compound; functional; remark; result
hexagonal Cd(10-10) on top of monoclinic TiS3(001); r²SCAN+rVV10 with HSE06 band edges; this method failed a lab check: a barrier's change between two metals on one substrate; "electron Schottky barrier 0.20 eV; hole Schottky barrier 0.89 eV"
tetragonal ZrS(001)/orthorhombic V3B4(112) stack; r²SCAN+rVV10; -; "work of separation 1.53 J m⁻²; minimum atom–atom distance between film and substrate 2.10 Å; CPD -1.42 eV"